Computed values

When a C atom (in a molecule with no bond to the surface; bonded to 3 H and C; one of 2 alike) of intact adsorbed acetylacetone (enol) on amorphous SiO2 with 4.1 OH per nm² (coverage 0.69 per nm²) is calculated with r²SCAN ΔSCF on r²SCAN+rVV10 geometries (remark: its lab check passed, but had no case like this; one small patch, and a learned potential made the glass; the surface is metastable, as it has a lower form), the EB(C 1s) (adsorbate-free surface E_vac = 0, calibrated to one experimental line) is 290.63 eV.